Simulation summary

When the aqueous equilibrium [Co(C2H3N3)(H2O)5]²⁺ ⇌ [Co(C2H2N3)(H2O)5]⁺ + H⁺ (ligand, in any protonation state: 1,2,4-triazole) is calculated with r²SCAN-D4/SMD//B3LYP-D4 with no outer waters and a literature proton hydration energy (remark: the same calculation in ωB97M-V/SMD missed its lab check; the method's mean absolute error on like measurements is 4.0 log units), the dissociation constant (pKa, 25 °C) is 6.9. When the dissociation step [Ni(H2PO4)(H2O)5]⁺ = [Ni(HPO4)(H2O)5] + H⁺ (aqueous) (ligand, in any protonation state: phosphate) is calculated with ωB97M-V/C-PCM//B3LYP-D4 with no outer waters and a literature proton hydration energy (remark: the same calculation in ωB97M-V/SMD missed its lab check), the dissociation constant (pKa, 25 °C) is 4.1.